According to r²SCAN, Ir$_2$PtTi$_2$Zn (111) (No. 65) has a surface energy of 1.83 J/m^2.
According to r²SCAN, the (111) surface of Hf5As4 (Cmce) has a work function Φ of 4.01 eV.
According to r²SCAN, IrTi$_2$ (103) (No. 139) has a work function Φ of 4.51 eV.
According to r2SCAN+U, AuMo$_7$O$_{48}$Ta$_{16}$ (No. 2) has a crystal density of 8.70 g/cm³ and an energy above the convex hull of competing phases of 179 meV per atom.
At the r2SCAN+rVV10 level, GeO$_6$PbTi (No. 14) shows a crystal density of 7.25 g/cm³, an energy above the convex hull of competing phases of 34 meV per atom and an energy of cohesion of 5.32 eV per atom.
At the rev-vdW-DF2 level, CsNaS (No. 194) shows a total magnetic moment per atom of 0.00 μB/atom.
According to r²SCAN, Ca2Ti3O8 (C2/m) has a shear modulus μ of 58 GPa and a Young's modulus of elasticity of 153 GPa.
At the r²SCAN level, Cu$_2$LaSi (0001) (No. 194) shows a surface energy of 1.10 J/m^2.
According to HSE06, Al$_3$O$_{12}$Pr$_3$V$_2$ (No. 230) (remark: 4f moments left out) has a highest magnetic moment on any atom of 1.57 Bohr magnetons and a μ_0M_s of 0.19 T.
According to r²SCAN, Be$_2$Si$_2$Sm (112) (No. 139) has a surface energy of 0.82 J/m^2.
At the PBEsol level, alpha-NaO$_3$V shows an incompressibility of 33 GPa.
According to r²SCAN, Ni$_6$Sn$_5$ (No. 15) has an incompressibility of 134 GPa.